First-principles data

When a surface Ru atom (bonded to 6 Al and 4 Ru, and to Al of the adsorbate; level with the adsorbate-free surface's top heavy atom) beside intact adsorbed AlHMe2 on pristine RuAl (110) facet (coverage 1.00 per nm²) is calculated with PBEsol ΔSCF on r2SCAN+rVV10 geometries (remark: its lab check passed, but had no case like this; partly dissociated, with a bond stretched by over 18%; at best metastable, as a reacted form is lower), the binding energy offset of the ruthenium 3d5/2 photoemission peak from the substrate's own peak is -0.12 eV.